crystal & symmetry & system & method & result & measured \\
\hline
hexagonal AsHf2 (10-10) surface & #189 & t_film = 12.5 Å & HSE12 & density of states within about 0.2 eV of the Fermi level 0.390 states/eV per atom & - \\
monoclinic CdSe4TeZn4 & #5 & - & DFT-LDA & computed band gap 0.49 eV & - \\
21R-silicon carbide & #160 & Bi substituting for Si (site 2 of 7), x_Bi = 4.76% & MGGAC & computed gap between filled and empty levels 0.000 eV & - \\
rhombohedral Co3Ni2 & #166 & - & r²SCAN-L & net magnetic moment 1.25 μB/atom & Co0.6Ni0.4 (alloy, Fm-3m): saturation moment per atom 1.33 μB \\